Computed values

r2SCAN+SOC gives holes in Ba3MgSb2O9 (space group P63/mmc) a Seebeck coefficient S at T = 300 K and doping concentration 1e+18 cm⁻³ of 601 μV K⁻¹, a Seebeck coefficient S at T = 300 K and doping concentration 1e+19 cm⁻³ of 406 μV K⁻¹, a Seebeck coefficient S at T = 300 K and doping concentration 1e+20 cm⁻³ of 230 μV K⁻¹ and a Seebeck coefficient S at T = 300 K and doping concentration 1e+21 cm⁻³ of 124 μV K⁻¹.
r2SCAN+SOC predicts that hole-type charge carriers in orthorhombic perovskite BaHfS3 has a Seebeck coefficient S at T = 300 K and doping concentration 1e+18 cm⁻³ of 585 μV K⁻¹, a Seebeck coefficient S at T = 300 K and doping concentration 1e+19 cm⁻³ of 395 μV K⁻¹, a Seebeck coefficient S at T = 300 K and doping concentration 1e+20 cm⁻³ of 243 μV K⁻¹ and a Seebeck coefficient S at T = 300 K and doping concentration 1e+21 cm⁻³ of 112 μV K⁻¹.
r2SCAN+SOC predicts that hole-type charge carriers in ZnInGeAs3 (space group #8) (remark: The undoped crystal's own electrons and holes change the coefficient by 10 μV/K or more up to 10¹⁹ per cm³ at 300 K, up to 10¹⁹ at 600 K and up to 10²⁰ at 900 K, and the second set's often at heavier doping and lower temperature too. Those values, of which some even have their sign reversed, hang on the gap, and on giving electrons and holes the same relaxation time. r2SCAN usually makes a gap too narrow. HSE06 gives these bands a gap of 0.25 eV) has a Seebeck coefficient S at T = 300 K and doping concentration 1e+18 cm⁻³ of 37 μV K⁻¹, a Seebeck coefficient S at T = 300 K and doping concentration 1e+19 cm⁻³ of 167 μV K⁻¹, a Seebeck coefficient S at T = 300 K and doping concentration 1e+20 cm⁻³ of 76 μV K⁻¹ and a Seebeck coefficient S at T = 300 K and doping concentration 1e+21 cm⁻³ of 32 μV K⁻¹.
r2SCAN+SOC predicts that hole-type charge carriers in rooseveltite (BiAsO4) has a Seebeck coefficient S at T = 300 K and doping concentration 1e+18 cm⁻³ of 686 μV K⁻¹, a Seebeck coefficient S at T = 300 K and doping concentration 1e+19 cm⁻³ of 488 μV K⁻¹, a Seebeck coefficient S at T = 300 K and doping concentration 1e+20 cm⁻³ of 293 μV K⁻¹ and a Seebeck coefficient S at T = 300 K and doping concentration 1e+21 cm⁻³ of 120 μV K⁻¹.
HSE06+SOC predicts that holes in BiInO3 (space group Pcca) has a Seebeck coefficient S at T = 300 K and doping concentration 1e+18 cm⁻³ of 676 μV K⁻¹, a Seebeck coefficient S at T = 300 K and doping concentration 1e+19 cm⁻³ of 480 μV K⁻¹, a Seebeck coefficient S at T = 300 K and doping concentration 1e+20 cm⁻³ of 294 μV K⁻¹ and a Seebeck coefficient S at T = 300 K and doping concentration 1e+21 cm⁻³ of 136 μV K⁻¹.
r2SCAN+SOC predicts that electron carriers in tetragonal BaWO4 has a Seebeck coefficient S at T = 300 K and doping concentration 1e+18 cm⁻³ of -704 μV K⁻¹, a Seebeck coefficient S at T = 300 K and doping concentration 1e+19 cm⁻³ of -506 μV K⁻¹, a Seebeck coefficient S at T = 300 K and doping concentration 1e+20 cm⁻³ of -313 μV K⁻¹ and a Seebeck coefficient S at T = 300 K and doping concentration 1e+21 cm⁻³ of -147 μV K⁻¹.
r2SCAN+SOC predicts that electron carriers in double perovskite Ca2AlNbO6 has a Seebeck coefficient S at T = 300 K and doping concentration 1e+18 cm⁻³ of -619 μV K⁻¹, a Seebeck coefficient S at T = 300 K and doping concentration 1e+19 cm⁻³ of -423 μV K⁻¹, a Seebeck coefficient S at T = 300 K and doping concentration 1e+20 cm⁻³ of -245 μV K⁻¹ and a Seebeck coefficient S at T = 300 K and doping concentration 1e+21 cm⁻³ of -124 μV K⁻¹.
HSE06+SOC predicts that electron carriers in Mg3Ta6O11 (space group #164) has a Seebeck coefficient S at T = 300 K and doping concentration 1e+18 cm⁻³ of -641 μV K⁻¹, a Seebeck coefficient S at T = 300 K and doping concentration 1e+19 cm⁻³ of -443 μV K⁻¹, a Seebeck coefficient S at T = 300 K and doping concentration 1e+20 cm⁻³ of -248 μV K⁻¹ and a Seebeck coefficient S at T = 300 K and doping concentration 1e+21 cm⁻³ of -71 μV K⁻¹.
r2SCAN+SOC predicts that hole-type charge carriers in AsS2 (space group #2) has a Seebeck coefficient S at T = 300 K and doping concentration 1e+18 cm⁻³ of 633 μV K⁻¹, a Seebeck coefficient S at T = 300 K and doping concentration 1e+19 cm⁻³ of 435 μV K⁻¹, a Seebeck coefficient S at T = 300 K and doping concentration 1e+20 cm⁻³ of 244 μV K⁻¹ and a Seebeck coefficient S at T = 300 K and doping concentration 1e+21 cm⁻³ of 86 μV K⁻¹.
r2SCAN+SOC predicts that electron carriers in Ca4OCl6 (space group #186) has a Seebeck coefficient S at T = 300 K and doping concentration 1e+18 cm⁻³ of -698 μV K⁻¹, a Seebeck coefficient S at T = 300 K and doping concentration 1e+19 cm⁻³ of -499 μV K⁻¹, a Seebeck coefficient S at T = 300 K and doping concentration 1e+20 cm⁻³ of -302 μV K⁻¹ and a Seebeck coefficient S at T = 300 K and doping concentration 1e+21 cm⁻³ of -116 μV K⁻¹.
HSE06+SOC gives electron carriers in KSrAsO4·8H2O (space group #109) a Seebeck coefficient S at T = 300 K and doping concentration 1e+18 cm⁻³ of -412 μV K⁻¹, a Seebeck coefficient S at T = 300 K and doping concentration 1e+19 cm⁻³ of -220 μV K⁻¹ and a Seebeck coefficient S at T = 300 K and doping concentration 1e+20 cm⁻³ of -72 μV K⁻¹.
HSE06+SOC gives holes in SrBiGaO4 (space group Cmcm) a Seebeck coefficient S at T = 300 K and doping concentration 1e+18 cm⁻³ of 611 μV K⁻¹, a Seebeck coefficient S at T = 300 K and doping concentration 1e+19 cm⁻³ of 414 μV K⁻¹, a Seebeck coefficient S at T = 300 K and doping concentration 1e+20 cm⁻³ of 227 μV K⁻¹ and a Seebeck coefficient S at T = 300 K and doping concentration 1e+21 cm⁻³ of 94 μV K⁻¹.
r2SCAN+SOC predicts that holes in BiCuSe2 (space group Pnma) (remark: The undoped crystal's own electrons and holes change the coefficient by 10 μV/K or more up to 10¹⁹ per cm³ at 600 K and up to 10²⁰ at 900 K, and the second set's often at heavier doping and lower temperature too. Those values, of which some even have their sign reversed, hang on the gap, and on giving electrons and holes the same relaxation time. r2SCAN usually makes a gap too narrow. HSE06 gives these bands a gap of 0.75 eV) has a Seebeck coefficient S at T = 300 K and doping concentration 1e+18 cm⁻³ of 596 μV K⁻¹, a Seebeck coefficient S at T = 300 K and doping concentration 1e+19 cm⁻³ of 408 μV K⁻¹, a Seebeck coefficient S at T = 300 K and doping concentration 1e+20 cm⁻³ of 218 μV K⁻¹ and a Seebeck coefficient S at T = 300 K and doping concentration 1e+21 cm⁻³ of 75 μV K⁻¹.
HSE06+SOC predicts that holes in LiGaMo2O8 (space group P-1) (remark: The holes are so heavy that they may hop rather than move in bands, which the calculation assumes) has a Seebeck coefficient S at T = 300 K and doping concentration 1e+18 cm⁻³ of 757 μV K⁻¹, a Seebeck coefficient S at T = 300 K and doping concentration 1e+19 cm⁻³ of 559 μV K⁻¹, a Seebeck coefficient S at T = 300 K and doping concentration 1e+20 cm⁻³ of 360 μV K⁻¹ and a Seebeck coefficient S at T = 300 K and doping concentration 1e+21 cm⁻³ of 158 μV K⁻¹.
r2SCAN+SOC gives electron carriers in Na2GeTeO6 (space group #163) a Seebeck coefficient S at T = 300 K and doping concentration 1e+18 cm⁻³ of -397 μV K⁻¹, a Seebeck coefficient S at T = 300 K and doping concentration 1e+19 cm⁻³ of -207 μV K⁻¹ and a Seebeck coefficient S at T = 300 K and doping concentration 1e+20 cm⁻³ of -69 μV K⁻¹.
r2SCAN+SOC predicts that electron carriers in AgZnInTe3 (space group #8) (remark: The undoped crystal's own electrons and holes change the coefficient by 10 μV/K or more up to 10¹⁸ per cm³ at 900 K, and the second set's often at heavier doping and lower temperature too. Those values hang on the gap, and on giving electrons and holes the same relaxation time. r2SCAN usually makes a gap too narrow. HSE06 gives these bands a gap of 0.87 eV) has a Seebeck coefficient S at T = 300 K and doping concentration 1e+18 cm⁻³ of -180 μV K⁻¹, a Seebeck coefficient S at T = 300 K and doping concentration 1e+19 cm⁻³ of -60 μV K⁻¹ and a Seebeck coefficient S at T = 300 K and doping concentration 1e+20 cm⁻³ of -52 μV K⁻¹.
HSE06+SOC predicts that hole-type charge carriers in Li4SrP2 (space group #166) has a Seebeck coefficient S at T = 300 K and doping concentration 1e+18 cm⁻³ of 507 μV K⁻¹, a Seebeck coefficient S at T = 300 K and doping concentration 1e+19 cm⁻³ of 314 μV K⁻¹, a Seebeck coefficient S at T = 300 K and doping concentration 1e+20 cm⁻³ of 142 μV K⁻¹ and a Seebeck coefficient S at T = 300 K and doping concentration 1e+21 cm⁻³ of 35 μV K⁻¹.
HSE06+SOC gives hole-type charge carriers in ScSe2 (space group #12) a Seebeck coefficient S at T = 300 K and doping concentration 1e+18 cm⁻³ of 595 μV K⁻¹, a Seebeck coefficient S at T = 300 K and doping concentration 1e+19 cm⁻³ of 397 μV K⁻¹, a Seebeck coefficient S at T = 300 K and doping concentration 1e+20 cm⁻³ of 206 μV K⁻¹ and a Seebeck coefficient S at T = 300 K and doping concentration 1e+21 cm⁻³ of 79 μV K⁻¹.
r2SCAN+SOC predicts that holes in CdZn3O4 (space group P3m1) (remark: The undoped crystal's own electrons and holes change the coefficient by 10 μV/K or more up to 10¹⁸ per cm³ at 600 K and up to 10¹⁹ at 900 K, and the second set's often at heavier doping and lower temperature too. Those values, of which some even have their sign reversed, hang on the gap, and on giving electrons and holes the same relaxation time. r2SCAN usually makes a gap too narrow. HSE06 gives these bands a gap of 1.70 eV) has a Seebeck coefficient S at T = 300 K and doping concentration 1e+18 cm⁻³ of 665 μV K⁻¹, a Seebeck coefficient S at T = 300 K and doping concentration 1e+19 cm⁻³ of 467 μV K⁻¹, a Seebeck coefficient S at T = 300 K and doping concentration 1e+20 cm⁻³ of 271 μV K⁻¹ and a Seebeck coefficient S at T = 300 K and doping concentration 1e+21 cm⁻³ of 84 μV K⁻¹.
r2SCAN+SOC gives hole-type charge carriers in NaCuTiS3 (space group #62) (remark: The undoped crystal's own electrons and holes change the coefficient by 10 μV/K or more up to 10¹⁸ per cm³ at 300 K, up to 10²⁰ at 600 K and up to 10²⁰ at 900 K, and the second set's often at heavier doping and lower temperature too. Those values hang on the gap, and on giving electrons and holes the same relaxation time. r2SCAN usually makes a gap too narrow. HSE06 gives these bands a gap of 0.96 eV) a Seebeck coefficient S at T = 300 K and doping concentration 1e+18 cm⁻³ of 438 μV K⁻¹, a Seebeck coefficient S at T = 300 K and doping concentration 1e+19 cm⁻³ of 382 μV K⁻¹, a Seebeck coefficient S at T = 300 K and doping concentration 1e+20 cm⁻³ of 190 μV K⁻¹ and a Seebeck coefficient S at T = 300 K and doping concentration 1e+21 cm⁻³ of 31 μV K⁻¹.
r2SCAN+SOC gives hole-type charge carriers in Ag8SF6 (space group #148) (remark: The undoped crystal's own electrons and holes change the coefficient by 10 μV/K or more up to 10¹⁸ per cm³ at 300 K, up to 10²⁰ at 600 K and up to 10²⁰ at 900 K, and the second set's often at heavier doping and lower temperature too. Those values, of which some even have their sign reversed, hang on the gap, and on giving electrons and holes the same relaxation time. r2SCAN usually makes a gap too narrow. HSE06 gives these bands a gap of 1.08 eV) a Seebeck coefficient S at T = 300 K and doping concentration 1e+18 cm⁻³ of 619 μV K⁻¹, a Seebeck coefficient S at T = 300 K and doping concentration 1e+19 cm⁻³ of 462 μV K⁻¹, a Seebeck coefficient S at T = 300 K and doping concentration 1e+20 cm⁻³ of 272 μV K⁻¹ and a Seebeck coefficient S at T = 300 K and doping concentration 1e+21 cm⁻³ of 120 μV K⁻¹.
HSE06+SOC predicts that electron carriers in MgZn2F6 (space group #136) has a Seebeck coefficient S at T = 300 K and doping concentration 1e+18 cm⁻³ of -402 μV K⁻¹, a Seebeck coefficient S at T = 300 K and doping concentration 1e+19 cm⁻³ of -212 μV K⁻¹ and a Seebeck coefficient S at T = 300 K and doping concentration 1e+20 cm⁻³ of -68 μV K⁻¹.
HSE06+SOC predicts that electron carriers in BaY2PdO5 (space group #127) has a Seebeck coefficient S at T = 300 K and doping concentration 1e+18 cm⁻³ of -739 μV K⁻¹, a Seebeck coefficient S at T = 300 K and doping concentration 1e+19 cm⁻³ of -540 μV K⁻¹, a Seebeck coefficient S at T = 300 K and doping concentration 1e+20 cm⁻³ of -343 μV K⁻¹ and a Seebeck coefficient S at T = 300 K and doping concentration 1e+21 cm⁻³ of -151 μV K⁻¹.
HSE06+SOC predicts that electron carriers in minium (Pb3O4) has a Seebeck coefficient S at T = 300 K and doping concentration 1e+18 cm⁻³ of -364 μV K⁻¹, a Seebeck coefficient S at T = 300 K and doping concentration 1e+19 cm⁻³ of -178 μV K⁻¹ and a Seebeck coefficient S at T = 300 K and doping concentration 1e+20 cm⁻³ of -53 μV K⁻¹.